compound; symmetry; system; functional; average volume per atom [Å³/atom]
orthorhombic MgIn₂SiN₄; Pna2₁, orthorhombic; -; r²SCAN; 12.9
SrInRuO5; Pbam; -; r²SCAN; 13.7
tetragonal CuSn₂Bi₃; P4/mmm, tetragonal; -; r²SCAN+rVV10; 26.6
KBaSb; F-43m; -; r²SCAN; 46.7
monoclinic Cr₄WO₁₂; C2/c, monoclinic; -; r²SCAN+U; 15.5
monoclinic HfZr₄C₄; C2, monoclinic; nonmagnetic calculation; r²SCAN; 14.4
Ag3InGeO5; Cmcm; -; r²SCAN; 13.6
trigonal Tl₆Si₂O₇; P-3, trigonal; -; r²SCAN; 21.7
CdFeInO4; Imma; -; r²SCAN+U; 12.9
tetragonal ordered Cs₀.₅Rb₀.₅Au; I4₁/acd, tetragonal; -; r²SCAN; 36.5
monoclinic Hf₃O₅; P2₁/c, monoclinic; -; r²SCAN; 12.5
AuSb4P5; P-3m1; -; r²SCAN+rVV10; 20.8
Sr2TeO5; C2/c; -; r²SCAN; 14.2
monoclinic NaCoTaO₄; C2/m, monoclinic; -; r²SCAN+U; 11.9
triclinic Sr₆LaCuAl₄Os₄O₂₄; P1, triclinic; -; r²SCAN+U; 11.4
triclinic Ag₂InSbO₆; P-1, triclinic; -; r²SCAN+rVV10; 12.8
hexagonal YMn₂Fe₃; P6mm, hexagonal; -; r²SCAN; 15.7
monoclinic Ca₃LaMnBi₅; P2₁/m, monoclinic; -; r²SCAN; 31.9
hexagonal Fe₅Si; P6₃/mmc, hexagonal; -; r²SCAN; 11.9
monoclinic PtGeF₈; C2/c, monoclinic; nonmagnetic calculation; r²SCAN+rVV10; 11.9
K2GeH6; Fm-3m; -; r²SCAN; 13.5
Zn3WO5; P1; -; r²SCAN; 11.8
Ba3Ru2P4; Fdd2; -; r²SCAN; 26.6
trigonal Pt₃S₂; P-3m1, trigonal; -; r²SCAN+rVV10; 18.3